Calculated properties

According to Stillinger-Weber (force field), Zn2Hg4Se5Te [P3m1] (+1% (10-10) biaxial strain) has a lowest zone-centre optic mode frequency (negative when imaginary) of 22.07 cm-1.

At the r²SCAN level, KNa4CuO2Se [P4/mmm] shows a theoretical bandgap of 1.90 eV.